Computed values

formula & symmetry & case & method & maximum first-shell Ti–neighbour separation r_max [Å] & strain averaged over the two transverse directions [%] \\
\hline
orthorhombic Ti2WRu3 & #65 & under uniaxial strain of -1% in the [100] direction & PBE & 2.675 & 0.361 \\